Computed values

RuCo<sub>3</sub>NiAg<sub>3</sub> (P1), P1-ordered, unlike-pair fraction 47% by MACE-MPA-0 (machine-learned potential) -> energy relative to the P1 ordering with 40% unlike pairs 2.707 meV/atom
Co<sub>4</sub>Pd<sub>5</sub>PtNi<sub>2</sub> (P1), P1-ordered, unlike-pair fraction 25% by WC (remark: doubtful: it includes the strain energy of another functional's geometry) -> energy relative to the P1 ordering with 40% unlike pairs -9.937 meV/atom